Simulation summary

Crystal  Space group  Theory  Remark  net spin moment [μ_B/atom]  measured
Zr4O7F  Imm2  DFT (r2SCAN)  -  0.04  -
Ra<sub>2</sub>Sn  Fm-3m  DFT (r2SCAN)  -  0.00  -
NiPdO<sub>3</sub>  P2<sub>1</sub>/c  r²SCAN+U  -  0.00  -
rhombohedral TbFe₆Sn₄  #166  DFT (r2SCAN)  4f moments left out; the magnetic order is undecided  0.00  -
Zn<sub>4</sub>Te<sub>3</sub>Se  P-43m  r²SCAN+rVV10  -  0.00  -
Mg<sub>3</sub>Zn(O<sub>2</sub>)<sub>4</sub>  R-3  DFT (r2SCAN)  -  0.00  -
KBeBAs<sub>2</sub>  I-4m2  r²SCAN+rVV10  -  0.00  -
Ru<sub>2</sub>ZrSb  I4/mmm  DFT (r2SCAN)  the magnetic order is undecided  0.25  -
ScInSe<sub>2</sub>  R-3m  vdW-DF-cx  -  0.00  -
LiBTe<sub>2</sub>  I-42d  HSE06+D3  -  0.00  -
lead chloride iodide (PbICl)  Pnma  rev-vdW-DF2  -  0.00  -
ZnNiP<sub>2</sub>O<sub>7</sub>  P2<sub>1</sub>/c  r²SCAN+U  -  0.00  -
MgAl2Ti5N9H2  R3m  DFT (r2SCAN)  -  0.02  -
Th4Ru7As6  Im-3m  DFT (PBEsol)  -  0.00  -
GaAlP<sub>2</sub>  P-4m2  hybrid DFT (HSE06)  -  0.00  -
FeNi<sub>4</sub>  I4/m  DFT (r2SCAN)  -  1.16  Fe0.2Ni0.8 (alloy, Fm-3m): saturation moment per atom 1.04 μB